Task: estimate the PBEsol on HSE06 geometries result for As on N's site in beta-Si3N4 (P63/m) (charge -3, spin 1/2, on the N site with 3 Si at a mean 1.74 Å, about C1 symmetry, nucleus: Si with 3 N at 1.80 to 1.98 Å and 1 As at 2.28 Å, 2.28 Å from the atom with the most spin) (remark: this charge is never the stable one; the isotropic part lacks core polarization).
Answer: ²⁹Si Fermi contact term -161 MHz and axial component b of the ²⁹Si hyperfine tensor (A∥ = a + 2b) -11.3 MHz